Calculated properties

reaction Ru(dmpd)2* → Ru(CH3C(CH)CHC(CH2)CH3)(dmpd)* + H* on Ru(0001) precovered with 5.0 H per nm², 1.59 nm² cell, dmpd: 2,4-dimethylpentadienyl by harmonic transition-state theory on r2SCAN+rVV10//rev-vdW-DF2 (remark: the same calculation in rev-vdW-DF2 missed its lab check on clean surfaces' barriers; the search may have missed a lower arrangement of the layer; may be too fast, as any rise to the separated fragments isn't counted) => log10 of the forward rate constant in s⁻¹ (200 °C) 11.9, log10 of the forward rate constant in s⁻¹ (300 °C) 12.2, log10 of the forward rate constant in s⁻¹ (400 °C) 12.3
InGaZnO4 (P2/m), interstitial O next to interstitial O, with its cations ordered, net spin 1 μB at charge -1 and 0 μB at charge -2 by DD-r2SCAN (remark: one charge is never the lowest (negative U); the pair isn't bound at some charges) => mass-weighted displacement ΔQ between the charge states (-1/-2) 2.98 amu^½ Å, largest displacement of an atom between the charge states (-1/-2) 0.21 Å
monoclinic HfO2 (P21/c), Mg on Hf's site next to N on O's site, charge 0, spin 1/2, on the O site with 3 Hf at a mean 2.08 Å, about C1 symmetry, nucleus: O with 1 N at 1.37 Å, 1 Mg at 2.16 Å and 1 Hf at 2.19 Å, 1.37 Å from the atom with the most spin by DFT-HSE06 => net p spin on the atom (in its PAW sphere) 0.140 electrons
elementary step RhCl(PF3)2* + * → RhCl(PF3)* + PF3* on Rh(100) by harmonic transition-state theory on rev-vdW-DF2 (remark: this method missed its lab check on barriers; it probably has a faster way to split) => log10 of the backward rate constant in s⁻¹ (300 °C, per site at unit coverages) 9.7, log10 of the reaction probability per collision from the gas (300 °C) 0.0
amorphous 1:1:2 indium-gallium-zinc oxide, H atom (of a hydroxyl; nearest O at 0.989 and 1.80 Å; its O has Zn at 2.10 Å (which has 4 O), Zn at 2.13 Å (4 O), In at 2.19 Å (5 O)) at interstitial H (charge -1; as a hydroxyl; nearest metals Zn at 2.5 Å, Zn at 2.6 Å, Ga at 2.7 Å, In at 2.9 Å and Zn at 3.0 Å) by LAK on r2SCAN geometries (remark: such values missed their lab check, which had only other elements; a learned potential made the glass; metals trap two of the electrons, and in HSE06 such forms are almost never as stable as charge +1; includes a lasting rearrangement of the glass) => quadrupole coupling C_Q of ²H 0.225 MHz, field-gradient asymmetry η 0.02
step HCl* → Cl* + H* on the Si-terminated NbSi2(10-12) surface with a Cl precoverage of 9.1 nm⁻², surface cell area 1.53 nm² by RPBE//rev-vdW-DF2 (remark: the surface itself rearranges; the layer rearranges into a higher form than its reference, and a lower one may exist; the layer rearranges into a lower form than its reference; the layer has a lower arrangement that the search missed; counts from the reactant's rearranged layer; the search may have missed a lower arrangement of the layer; may include a further rebuilding of the surface) => reverse activation barrier from the separately adsorbed products 2.36 eV
cubic ordered Ga0.875Al0.125As (No. 216), substitutional C impurity at the Al site (CAl), ordered alloy, chemical potentials referenced to the elemental phases by rev-vdW-DF2 with HSE06 band edges (remark: not checked against measurements) => formation energy with Fermi level in mid gap 4.57 eV, most stable charge with Fermi level in mid gap 1 e
bare Ta(110), surface Ta atom (bonded to 10 Ta, and to 2 C and O of the adsorbate; level with the adsorbate-free surface's top heavy atom) beside reacted W(CO)6 (split into C5O5W (on Ta) and CO (on Ta)), coverage 0.81 per nm² by r2SCAN ΔSCF on r2SCAN+rVV10 geometries (remark: its lab check passed, but had no case like this; other products may be lower) => core-level Ta 4f7/2 binding energy (from the Fermi level, calibrated to one measured line) 22.18 eV, core-level Ta 4f7/2 binding-energy shift (relative to the substrate's own line) 0.61 eV, initial-state part of the Ta 4f7/2 shift (relative to the substrate's own line) 0.48 eV, final-state (screening) part of the Ta 4f7/2 shift (relative to the substrate's own line) 0.13 eV
4H-SiC (P63mc), F on C's site next to Mg on Si's site, 4H polytype, charge -1, Cs symmetry, atom: the defect's F, with 1 Si and 1 Mg as neighbours by PBEsol at r2SCAN's lattice => single-atom (Einstein) wavenumber (stiffest axis, with all other atoms held) 617 cm-1
Si dangling bond backed by two Si and one Ge near the interface of the HfO2/SiO2 stack on Si0.75Ge0.25(001) strained to Si, 0.4 Å into the Si0.75Ge0.25 from interface 1, the upper (001) face of Si0.75Ge0.25 against SiO2, total charge -1, reaction: Si-H + H in a bond of the channel → bare Si + H2 by DFT-HSE06 (remark: one path at one site in one model; the bonds that change differ from those named; this method missed its lab check) => energy of the initial state relative to the neutral dangling bond alone, H2 in the gas and an electron at the conduction edge of Si0.75Ge0.25 -0.36 eV, energy of the transition state relative to the neutral dangling bond alone, H2 in the gas and an electron at the conduction edge of Si0.75Ge0.25 0.72 eV, energy of the final state relative to the neutral dangling bond alone, H2 in the gas and an electron at the conduction edge of Si0.75Ge0.25 -0.61 eV
zinc-blende InP (F-43m), Be on In's site next to Si on In's site, charge 0, Cs symmetry, local vibrational mode: the 3rd highest of 12 found about its light atoms by DFT-r2SCAN (remark: further local modes may be missing; the cell may be too small) => share of the mode's kinetic energy (on the defect's Si) 0.59, share of the mode's kinetic energy (on a P 2.32 Å from the defect's Si, the higher in share of 2 such) 0.18, share of the mode's kinetic energy (on a P 2.32 Å from the defect's Si, the lower in share of 2 such) 0.18, angle of the motion from a ⟨110⟩ direction (for the defect's Si) 1 degrees
α-quartz SiO2 (P3221), Ga on Si's site next to Zr on Si's site, net spin 1 μB at charge 0 and 0 μB at charge -1 by DD-r2SCAN + one-dimensional multiphonon theory with HSE06 coupling (remark: the pair isn't bound at some charges; from an extrapolated curve; depends on where the coupling is taken; such values missed their lab check badly, and real capture can be far faster) => direct multiphonon capture cross-section at 300 K (hole capture at charge -1) 1.8e-18 cm²
Br-for-NH2 exchanged AlN(10-10) at 6.5 per nm², with one NH2 on each top Al and one H on each top N before the exchange, reaction NH2(surface) + 1/2 Br2(g) → Br(surface) + 1/2 N2(g) + H2(g), 0.93 nm² surface cell by RPBE//r2SCAN+rVV10 (remark: not checked against measurements) => mean reaction energy (from zero up to this coverage) -0.19 eV
hydroxylated monoclinic ZrO2(-111) with 2.3 terminal OH, 2.3 bridging OH and 2.3 H2O per nm², with NH2 adsorbed, not dissociated, surface concentration 0.75E14 cm-2 by r2SCAN+rVV10 => deformation energy of the surface 0.18 eV, deformation energy of the adsorbate 0.02 eV, interaction energy of the deformed adsorbate and surface -1.28 eV, nonlocal dispersion term of the adsorption energy -0.15 eV, zero-point energy change on adsorption 0.13 eV, highest harmonic wavenumber of the adsorbate 3520 cm-1
amorphous In-Ga oxide (In:Ga = 1:1), Ga atom (bonded to 5 O; 3.80 Å from the defect) at interstitial H (charge -1; as H on metal; nearest metals Ga at 1.5 Å, Ga at 1.7 Å, Ga at 2.9 Å, In at 3.0 Å and In at 3.3 Å) by HSE06 on r2SCAN geometries (remark: such values missed their lab check; a learned potential made the glass; usually not the lowest form at this charge) => quadrupole coupling C_Q of ⁷¹Ga -15.5 MHz
aqueous cleavage of the Si-Si bond of Si(OH)3-SiH2BH3⁻ (a cluster model of boron-doped silicon) by OH⁻, 1 M etchant, 3 more waters treated explicitly, associative channel by ωB97M-V/C-PCM//B3LYP-D4 (remark: this method missed its lab check; continuum solvation is poor at so high a charge) => Gibbs energy barrier at 25 °C (largest rise from the reactants or any minimum reached first) 74.3 kJ/mol, log10 of the Eyring rate per bond in s⁻¹ (25 °C, 1 mol/L of etchant) -0.2
hexagonal vanadium aluminum carbide (V2AlC) (No. 194), vacancy-assisted Y migration, on the Al sublattice, in a pair with one Al vacancy by PBEsol on r2SCAN geometries (remark: not checked against measurements; the host rearranges differently round the pair and the lone vacancy; in the lowest pair an atom of V has filled the Al vacancy and left its own site empty) => solute-vacancy binding energy (positive if they attract) 0.13 eV
the gas-phase dissociative ionization e⁻ + Ti(NMe2)(OH)2 → Ti(OH)2 + NMe2⁺ (rearranged) + 2 e⁻ by B2GP-PLYP-D3(BJ)//ωB97X-D3(BJ) (remark: not checked against measurements) => thermochemical threshold energy at 0 K 9.27 eV
perovskite SrZrO3 with 1 Nb for Zr and 1 N for O in 8 formula units, lowest arrangement found, stress-free, space group P1, pseudocubic axes a ≤ b ≤ c, single domain at 0 K and fixed strain by r2SCAN+rVV10 with PBEsol's Born charges and ε∞ (remark: not checked against measurements; the cell is polar, so this may be a frozen ferroelectric's response) => permittivity between fields of ±1 MV/cm (along a) 40.1, polarization induced by 1 MV/cm (along a, in the stiffer sense) 3.44 μC/cm², energy density stored at 1 MV/cm (along a, in the stiffer sense) 1.70 J/cm³, polarization induced by 1 MV/cm (along a, in the softer sense) 3.47 μC/cm², energy density stored at 1 MV/cm (along a, in the softer sense) 1.73 J/cm³
α-Ga2O3 (R-3c) with F on 2.08% of the O sites (1.3×10²¹ cm⁻³), periodic array of neutral dopants, at the undoped r2SCAN lattice, no spin-orbit coupling by HSE06 on r2SCAN geometries (remark: not checked against measurements) => Fermi level above the conduction band edge (undoped host with as many electrons in jellium) 1.335 eV
orthorhombic dicobalt silicide (Co2Si) (No. 62), randomly distributed substitutional Co on Si sites, 9% Si-site defects, equivalent to 3.1 in every 100 lattice sites, spins initialized ferromagnetically by DFT-PBEsol => typical distance from Si to the nearest Si 3.02 Å, typical distance from Si to the nearest Co 2.27 Å, typical distance from Co to the nearest Co 2.43 Å
wurtzite GaN (P63mc), F on N's site next to interstitial H, net spin 0 μB at charge +3 and 1 μB at charge +2 by r2SCAN + one-dimensional multiphonon theory with HSE06 coupling (remark: one charge is never the lowest (negative U); the pair isn't bound at some charges; one vibration describes it poorly; the repulsion is overstated; such values missed their lab check badly, and real capture can be far faster) => direct multiphonon capture cross-section at 300 K (hole capture at charge +2) 7.2e-22 cm²
substitutional C on an O site with added H near the amorphous Al2O3/amorphous InGa3Zn2O8 interface, z = 1.8 Å into amorphous InGa3Zn2O8, with z = 0 at interface 1 by DFT-HSE06 (remark: one site in one model; a metastable level; the glass itself may hold the carrier; includes a wider rearrangement of the stack; its depth differs with its charge; this method missed its lab check) => transition level above valence band of amorphous InGa3Zn2O8 (+2/+1) 1.90 eV
gaseous MnCp(CO)(NH3), name: ammine(carbonyl)(cyclopentadienyl)manganese by r2SCAN-D4//ωB97X-D3(BJ) (remark: a ground state's spin is unsure) => electronic energy of the quintet relative to the triplet 0.51 eV
Sn_Zn defect near the interface between amorphous Al2O3 and the amorphous InGaZn4O7 beneath it, 1.4 Å into the amorphous InGaZn4O7 from interface 2, at a site bonded to 4 O, Fermi level at the VBM of amorphous InGaZn4O7, against grey Sn and hcp Zn by DFT-HSE06 (remark: one site in one model; includes a wider rearrangement of the stack; not converged with the cell's size; a hybrid's energy for a metal is a doubtful reference; not checked against measurements) => formation energy (charge +2) -3.13 eV
zinc-blende gallium(III) phosphide (No. 216), Mg-vacancy pair (MgGa–VP), spin-1/2 center with charge -3, near-Cs symmetry by PBEsol on HSE06 geometries => net spin on all the Ga atoms 0.53 electrons, net spin on all the Mg atoms 0.06 electrons, net spin on all the P atoms 0.41 electrons
orthorhombic titanium disilicide (TiSi2) (No. 70), I diffusing interstitially, resting I substituting for Si, which is expelled, axes ordered a shortest to c longest, highest-energy transition state for diffusion in (010), I with 4 Ti and 6 Si nearest neighbours, displaced host Si by DFT-r2SCAN (remark: rough, from a coarse k-mesh) => relaxation volume 34.8 Å³
P-for-Ru substitution in amorphous Ru50Ta50, averaged over sites by DFT-r2SCAN (remark: not checked against measurements; a learned potential made the glass; only 2 sites gave a value) => substitution energy (against bulk P and bulk Ru) -1.10 eV
freestanding 10-cation-layer (010) slab cleaved from bulk C2/m β-Ga2O3, 2 O removed from each face of the 69 Å² slab cell with 2 Cl added for each one, indexed using cell edges of 12.2, 3.0 and 5.8 Å by PBEsol on r2SCAN+rVV10 geometries (remark: not checked against measurements) => surface energy (mean of both faces, relative to the crystal and free HCl and H2O at 0 K) 0.53 J/m2, energy relative to the bulk β (C2/m) phase and free HCl and H2O at 0 K 115.2 meV per cation, energy change from the bare film (per O replaced by 2 Cl, taking up HCl and giving off H2O, negative if favorable) -1.786 eV, magnitude of the difference between its faces' vacuum levels 0.00 eV
rock-salt magnesia, substitutional Au impurity at the Mg site (AuMg), charge -1, atom: O with 5 Mg at 1.93 to 2.11 Å and 1 Au at 2.35 Å, 2.3 Å from the defect by HSE06 ΔSCF on r2SCAN geometries (remark: such values missed their lab check) => core-level O 1s binding-energy shift (relative to the perfect crystal) -1.06 eV
the reaction SiH3CH3* → CH3* + SiH3* on Si-terminated PtSi(011) (axes b < a < c) precovered with 5.1 F per nm², 1.58 nm² cell by RPBE//rev-vdW-DF2 => energy of the transition state relative to the gas-phase reactant 2.78 eV
substitutional Hf on the Si site near the interface of orthorhombic Hf0.5Zr0.5O2(100) on amorphous SiO2, a-SiO2 side, 1.0 Å from interface 2, site with 5 O nearest neighbors by DFT-HSE06 (remark: one site in one model; involves a charge at which the stack's own anions bond to each other; this method missed its lab check) => transition level above valence band of orthorhombic Hf0.5Zr0.5O2 (+2/0) 1.70 eV, transition level below conduction band of orthorhombic Hf0.5Zr0.5O2 (+2/0) 3.86 eV, transition level above valence band of amorphous SiO2 (+2/0) 2.18 eV, transition level below conduction band of amorphous SiO2 (+2/0) 5.29 eV